First-principles data

SrAuAs (space group P63/mmc), (11-20) surface, 11.1 Å film by HISS -> theoretical Eg 0.31 eV
Y4AlSe2 (space group Cmcm), (110) surface, 7.6 Å film by HSE06 hybrid DFT -> theoretical Eg 0.00 eV
Cu2CdGeS3Se (space group Cm), (010) surface, 7.8 Å film by HSE06 hybrid DFT -> theoretical Eg 2.36 eV
tetragonal Y₄Ga₂O (space group I4/mmm) by HISS+SOC -> theoretical Eg 0.00 eV
(001) monoclinic V₄Rh surface (space group C2/m), 10.5 Å film by HISS -> theoretical Eg 0.00 eV
tetragonal Ta₄NbTe₄ (space group I4/m) by HSE12s -> theoretical Eg 0.00 eV
(010) monoclinic K₂Li₂ThS₄ surface (space group C2/m), 6.2 Å film by r2SCAN meta-GGA -> theoretical Eg 1.82 eV
Cs2SnCl2At2 (space group I4/mmm), (100) surface, 13.9 Å film by HSEsol -> theoretical Eg 2.38 eV
(112̄0) trigonal Rb₂LiIrH₆ surface (space group P3̄m1), 11.8 Å film by HSE06 hybrid DFT -> theoretical Eg 3.38 eV
orthorhombic Ag₂InSbSe₄ (space group Aem2) by evGW0@r2SCAN -> theoretical Eg 1.93 eV
rhombohedral Cu₃Al₄ (space group R3m) by GGA-PBEsol -> theoretical Eg 0.00 eV
rhombohedral GeTiSe₃ (space group R3̄), two-dimensional crystal, 2 layers by r2SCAN+rVV10 -> theoretical Eg 0.29 eV
(100) tetragonal Ta₈Ag surface (space group I4/mmm), 9.6 Å film by HSE06 hybrid DFT -> theoretical Eg 0.00 eV
(110) tetragonal MgScZr₂ surface (space group P4mm), 11.1 Å film by HSE03 -> theoretical Eg 0.00 eV
(110) cubic Bi₂Pd surface (space group Fm3̄m), 11.9 Å film by HSE06 hybrid DFT -> theoretical Eg 0.00 eV [lab value: bulk Bi2Pd (phase not stated): band gap = 0 eV (a metal, no gap)]
trigonal Ag₂HfCl₆ (space group P3̄1m), two-dimensional crystal, 4 layers by r2SCAN+D3(BJ) -> theoretical Eg 2.94 eV
AgAsO3 (space group R-3), (10-11) surface, 12.4 Å film by HISS -> theoretical Eg 3.39 eV
hexagonal CrMoRu₆ (space group P6̄m2) by WC -> theoretical Eg 0.00 eV
(101̄0) trigonal Ba₂SrS₃ surface (space group P3̄m1), 3.8 Å film by HLE17 -> theoretical Eg 2.22 eV
monoclinic ZrSeTe (space group Cm), two-dimensional crystal, 1 layer by rVV10 -> theoretical Eg 0.00 eV
BiSbS3 (space group C2/m), sheet, 2 layers by r2SCAN+D3(BJ) -> theoretical Eg 1.28 eV
monoclinic NiTa₂S₆ (space group C2/m) by HSE06+D3(BJ) (remark: doubtful) -> theoretical Eg 0.34 eV
monoclinic TiAlNb₂C₄ (space group C2/m) by r2SCAN+SOC -> theoretical Eg 0.00 eV
Ba6Ru2N6O (space group R-3) by PBEsol+DMFT -> theoretical Eg 0.00 eV
monoclinic Y₂Nb₃C₄ (space group C2/m) by HSE06 hybrid DFT -> theoretical Eg 0.00 eV
(100) tetragonal SrMnGe surface (space group P4/nmm), 9.9 Å film by HSE06 hybrid DFT -> theoretical Eg 0.00 eV
AgGaTeSe (space group I212121) by HSE06 hybrid DFT -> theoretical Eg 0.71 eV
(112̄0) rhombohedral Na₃LaCl₆ surface (space group R3̄), 10.5 Å film by HISS -> theoretical Eg 6.36 eV
(101) tetragonal TiVZn₄ surface (space group P4/mmm), 10.6 Å film by HSE06 hybrid DFT -> theoretical Eg 0.00 eV
(112̄0) hexagonal IrB₃ surface (space group P6̄m2), 5.8 Å film by HSE06 hybrid DFT -> theoretical Eg 0.00 eV
Y6C2N (space group C2/m), (010) surface, 5.3 Å film by GGA-PBEsol -> theoretical Eg 0.00 eV
monoclinic W₆Mo₃Cr₃C₂N₁₀ (space group Cm) by HSE12s -> theoretical Eg 0.00 eV